DFT results

Formula  Symmetry  Method  Magnetic moment [μB/atom]
rhombohedral Na<sub>4</sub>ZnNp<sub>3</sub>N<sub>8</sub>  R-3m  r2SCAN  0.1
monoclinic CaCuP<sub>4</sub>O<sub>12</sub>  C2/c  r²SCAN+U  0.0
Y2CuGa2  P4/mbm  r2SCAN  0.1
tetragonal RbMnBr<sub>2</sub>F  P4/mmm  r²SCAN+U+rVV10  0.0
cubic Ti<sub>4</sub>Cu<sub>2</sub>N  Fd-3m  r2SCAN  0.3
cubic V<sub>6</sub>GaAl  Pm-3  r2SCAN  0.0
rhombohedral TlAmTe<sub>2</sub>  R-3m  r²SCAN+rVV10  0.0
orthorhombic Sc<sub>3</sub>Mn<sub>2</sub>PtGe<sub>3</sub>  Amm2  r2SCAN  0.0
rhombohedral MnZrCl<sub>6</sub>  R-3  r²SCAN+U+rVV10  0.0
LiAgCuBr4  Imma  r²SCAN+rVV10  0.0
MnNi6Sb  P-6m2  r2SCAN  0.8
rhombohedral CaHf<sub>3</sub>TiSe<sub>8</sub>  R-3m  r²SCAN+rVV10  0.0
triclinic AgCuPuS<sub>3</sub>  P-1  r2SCAN  0.7
Ba4NpHf3O12  Im-3m  r2SCAN  0.0
monoclinic NiPt<sub>8</sub>Al<sub>2</sub>  C2/m  r2SCAN  0.1
trigonal KPu<sub>2</sub>Br<sub>6</sub>  P-31m  r²SCAN+rVV10  1.2